Calculated properties

[DFT (r2SCAN)] hexagonal NaCuC₂N₂ (P6₃/mmc): magnetic moment per atom = 0.0 Bohr magnetons per atom
[PBEsol+DMFT at 600 K, paramagnetic] rhombohedral LiMnCl₃ (lithium manganese chloride) (R3̄), double counting: following, kelvin: 600: maximum single-axis long-lived local moment of the paramagnetic phase from DMFT = 4.9 Bohr magnetons, largest equal-time local moment ⟨m_z²⟩^(1/2) from dynamical mean-field theory (DMFT) = 4.87 Bohr magnetons
[DFT (r2SCAN)] tetragonal intermetallic LiLaIrIn₄ (P4/mmm): V/N = 24 Å^3/atom
[DFT (r2SCAN)] tetragonal K₂Ni₂O₃ (potassium nickel oxide) (I4/mmm): V/N = 21 Å^3/atom